{"compound": "the reaction SiH2I2* → SiH2I* + I* on Co/Si-terminated CoSi(100) precovered with 0.6 iPr-dad per nm²", "system": "1.56 nm² cell, iPr-dad: 1,4-diisopropyl-1,4-diazabutadiene", "method": "RPBE//rev-vdW-DF2", "remark": "the clean surface's value is doubtful; the clean surface's cell may differ in width", "transition-state energy relative to that on the clean surface, both referenced to the gas phase [eV]": 0.19}
{"compound": "the reaction N2O* → NO* + N* on Ru(0001) precovered with 1.3 dmbd per nm²", "system": "1.59 nm² cell, dmbd: 2,3-dimethylbutadiene", "method": "rev-vdW-DF2", "remark": "this method missed its lab check on clean surfaces' barriers; the clean surface's value is doubtful; the clean surface's cell may differ in width", "transition-state energy relative to that on the clean surface, both referenced to the gas phase [eV]": -0.18}
{"compound": "the reaction H2* + Cl* → HCl* + H* on Si-terminated TaSi2(10-12) precovered with 9.2 Cl per nm²", "system": "1.53 nm² cell", "method": "rev-vdW-DF2", "remark": "this method missed its lab check on clean surfaces' barriers; the layer has a lower arrangement that the search missed; the surface itself rearranges; may include a further rebuilding of the surface; the layer is metastable", "transition-state energy relative to that on the clean surface, both referenced to the gas phase [eV]": 1.30}
{"compound": "SiH3N(CH3)2* → SiH2N(CH3)2* + H* on Ni/Si-terminated NiSi(111) with 1.9 acac per nm²", "system": "1.54 nm² cell, acac: acetylacetonate", "method": "optB88-vdW//rev-vdW-DF2", "remark": "the same calculation in rev-vdW-DF2 missed its lab check on clean surfaces' barriers; the saddle has no imaginary mode on a rigid slab; it binds differently on the clean surface; the clean surface's cell may differ in width; the clean surface's value is doubtful", "transition-state energy relative to that on the clean surface, both referenced to the gas phase [eV]": 0.84}
{"compound": "the reaction CH3CH2I* → CH3CHI* + H* on Rh(111) precovered with 3.0 PF3 per nm²", "system": "1.01 nm² cell", "method": "rev-vdW-DF2", "remark": "this method missed its lab check on clean surfaces' barriers; the barrier may be too high, as the path starts above the reactants' lowest state; only an estimate, as no saddle converged; a reactant or product has no intact minimum; the clean surface's value is doubtful; further bonds break past the saddle", "transition-state energy relative to that on the clean surface, both referenced to the gas phase [eV]": 0.37}
{"compound": "reaction Nb(Cp)* → Nb(cyclo[CCHCHCHCH])* + H* on Si-terminated NbSi2(10-12) precovered with 15.6 Si per nm²", "system": "supercell area of 1.53 nm²", "method": "rev-vdW-DF2", "remark": "this method missed its lab check on clean surfaces' barriers; the layer has a lower arrangement that the search missed; the saddle has no imaginary mode on a rigid slab; the surface itself rearranges; counts from the reactant's rearranged layer; the layer is metastable; the barrier may be too low, as DFT didn't follow the whole path; the saddle is mainly another motion than the bond's breaking", "transition-state energy relative to that on the clean surface, both referenced to the gas phase [eV]": 0.19}
{"compound": "SiH2Cl2(a) → SiH2Cl(a) + Cl(a) on Si-terminated t-WSi2(112) predosed to a coverage of 12.9 O atoms/nm²", "system": "supercell area of 1.24 nm²", "method": "rev-vdW-DF2", "remark": "this method missed its lab check on clean surfaces' barriers; the barrier may be too high, as the path starts above the reactants' lowest state; the surface itself rearranges; the layer rearranges into a higher form than its reference, and a lower one may exist; may include a further rebuilding of the surface; it binds differently on the clean surface", "transition-state energy relative to that on the clean surface, both referenced to the gas phase [eV]": 2.00}
{"compound": "SiHCl2–Cl bond-breaking step SiHCl3* → SiHCl2* + Cl* on Si-terminated Mo3Si(110) with 3.0 CO nm⁻² preadsorbed", "system": "supercell area of 1.35 nm²", "method": "r²SCAN+rVV10//rev-vdW-DF2", "remark": "the same calculation in rev-vdW-DF2 missed its lab check on clean surfaces' barriers; DFT didn't follow the whole path; the clean surface's value is doubtful", "transition-state energy relative to that on the clean surface, both referenced to the gas phase [eV]": 0.05}
{"compound": "reaction Al(CH3)2Cl* → Al(CH3)Cl* + CH3* on Al-terminated γ-TiAl(110) precovered with 6.6 I per nm²", "system": "supercell area of 1.37 nm²", "method": "rev-vdW-DF2", "remark": "this method missed its lab check on clean surfaces' barriers; the saddle has no imaginary mode on a rigid slab; the surface itself rearranges; the layer rearranges into a higher form than its reference, and a lower one may exist; may include a further rebuilding of the surface; it binds differently on the clean surface", "transition-state energy relative to that on the clean surface, both referenced to the gas phase [eV]": 2.33}
{"compound": "reaction Co(tmeda)Cl2* → Co(tmeda)Cl* + Cl* on Si-terminated CoSi2(111) precovered with 5.4 CH3 per nm²", "system": "1.49 nm² cell, tmeda: tetramethylethylenediamine", "method": "rev-vdW-DF2", "remark": "this method missed its lab check on clean surfaces' barriers; the surface itself rearranges; the barrier may be too low, as DFT didn't follow the whole path; the clean surface was searched harder than the layer", "transition-state energy relative to that on the clean surface, both referenced to the gas phase [eV]": 0.18}
{"compound": "formation of CH3CHI* and H* from CH3CH2I* on the Mo(110) slab with Cp preadsorbed at a surface density of 2.3 nm⁻²", "system": "supercell area of 1.75 nm²", "method": "rev-vdW-DF2", "remark": "this method missed its lab check on clean surfaces' barriers; the clean surface's value is doubtful; only an estimate, as no saddle converged; a reactant or product has no intact minimum; the clean surface's cell may differ in width; further bonds break past the saddle", "transition-state energy relative to that on the clean surface, both referenced to the gas phase [eV]": 0.06}
{"compound": "reaction H2* → 2 H* on Al/Ir-terminated IrAl(110) precovered with 4.9 I per nm²", "system": "supercell area of 1.02 nm²", "method": "optB88-vdW//rev-vdW-DF2", "remark": "the same calculation in rev-vdW-DF2 missed its lab check on clean surfaces' barriers; the clean surface's value is doubtful; it binds differently on the clean surface", "transition-state energy relative to that on the clean surface, both referenced to the gas phase [eV]": 1.00}